gaseous Mg(C5H5)2, derived from a hypothetical crystal (space group P21/c, 2 formula units per primitive cell) with the packing of the Fe analogue; rev-vdW-DF2; minimum harmonic wave number 7 cm⁻¹